1. CdMg₃Te₄ (space group No. 215), Ca atom occupying a Cd lattice site (Ca_Cd), alloy with ordered site occupancies: DD-RSH-CAM only stable charge 0.00 e
2. cubic zinc telluride, Se atom occupying a Te lattice site (Se_Te): DD-RSH-CAM only stable charge 0.00 e
3. Al₂AsSb (space group No. 115), N atom occupying a Sb lattice site (N_Sb), alloy with ordered site occupancies: r²SCAN+rVV10 with HSE06 band edges only stable charge 0.00 e
4. BiSbTe3 (space group P2/m), interstitial Ar, an ordered alloy: HSE (remark: a lower state may be missing; this method missed its lab check) only stable charge 0.00 e